DFT results

## strontium yttrium chromium oxide SrYCr2O8 [I-4m2, #119]
HSE06 results
density of states within about 0.4 eV of the Fermi energy: 0.043 states/eV per atom
spin polarization near the Fermi level: 73.16 %
largest atomic spin magnetic moment: 0.799 μ_B

## vanadium chromium manganese silicide VCrMnSi [F-43m, #216], neutral vanadium vacancy, 32-atom cell, μ_i = μ_i(pure element)
PBEsol results
defect formation enthalpy ΔH_f: 2.65 eV

## Sc2SnN [P63/mmc], (11-20) surface, 6.5 Å film
PBEsol results
density of states within about 0.2 eV of the Fermi energy: 0.753 states/eV per atom

## Mo-Pt-Ni-Cu compound Mo9PtNiCu [P4mm, #99]
r2SCAN results
cell length a: 3.900 Å
c lattice constant: 11.63 Å

## CsK4CuO2Se [P4/mmm, #123], F incorporated on the O sublattice, site fraction 1/8
DD-r2SCANH results
calculated widest band gap in the vicinity of the Fermi level: 2.355 eV
total magnetic moment per cell: 1 μ_B
largest atomic spin magnetic moment: 0.182 μ_B

## Zr-Co-Zn compound ZrCoZn [P-62m, #189], (10-10) surface, 17.6 Å thick layer
r2SCAN results
vacuum work function: 3.72 eV

## Ru-Al compound RuAl8 [I4/mmm, #139], (100) surface, 12.6 Å thick layer
r2SCAN results
avg. NN distance r_NN: 2.685 Å
extent of the slab's atomic coordinates along the surface normal: 11.08 Å
min. internuclear distance: 2.621 Å

## InGa2AsSb2 [Pm, #6], neutral In vacancy (next to 1 As and 3 Sb), 24-atom cell, μ_i = μ_i(pure element)
r2SCAN results
remark: doubtful
defect formation enthalpy ΔH_f: 2.35 eV

## CrAg3S4 [I-42m], neutral S vacancy, 32-atom cell
HISS results
total magnetic moment per cell: 6 μ_B
largest atomic spin magnetic moment: 2.620 μ_B

## AsP3 [Pm], sheet, 2 layers
LDA results
remark: doubtful
ionisation energy: 5.21 eV

## yttrium scandium phosphide YSc5P6 [C2/m, #12]
vdW-DF results
density of states within about 0.4 eV of the Fermi energy: 0.132 states/eV per atom

## gallium telluride Ga2Te5 [I4/m, #87]
PET-MAD-S 1.6+D3(BJ) (machine-learned potential) results
ΔH_f: -0.30 eV per atom

## SnGeO4 [Cmmm, #65]
rigid-ion Morse (force field) results
cell volume per atom: 10.6 Å^3/atom

## CaPdIn2 [Cmcm], (001) surface, 3.9 Å film
PBEsol results
density of states within about 0.2 eV of the Fermi energy: 1.163 states/eV per atom

## Mn2CrGeS6 [R3, #146], neutral interstitial Ge, 30-atom cell, μ_i = μ_i(pure element)
MS-B86bl results
remark: doubtful: it includes the strain energy of another functional's geometry
defect formation enthalpy ΔH_f: 2.05 eV

## magnesium chromium oxide MgCrO3 [R-3, #148], (10-11) surface, 8.2 Å thick layer
LDA results
magnetic moment: 0.40 μB/atom